Hf0.5Zr0.5O2 in the orthorhombic Pbcn structure with 12.5% Si substitution on the cation sublattice, unstressed, disorder represented by a single Hf14Zr14Si4O64 quasirandom cell by DFT-r2SCAN (remark: not checked against measurements) -> energy relative to the antipolar Pbca phase -73.9 meV per formula unit
tetragonal HfO2 in P42/nmc with Si on 12.5% of cation sites, dopants filling adjacent cation planes in sequence, normal to c of the polar phase, no applied stress or strain, modeled with a Hf28Si4O64 cell by r²SCAN+rVV10 (remark: this method missed its lab check; the tetragonal cell is distorted, and is tetragonal only on average) -> energy relative to the antipolar Pbca phase -135.3 meV per formula unit